{"compound": "NbSn3S8", "space_group": "P3m1", "system": "I_S (site 3 of 8), 1 out of 24", "method": "rev-vdW-DF2", "remark": "doubtful: it includes the strain energy of another functional's geometry", "substitution energy [eV]": 0.52}
{"compound": "Ti2Hf2MoC5", "space_group": "R-3m", "system": "Sc substituting for Hf, 1 in 8", "method": "DFT-PBEsol", "remark": "doubtful: the cell isn't fully relaxed", "substitution energy [eV]": 0.47}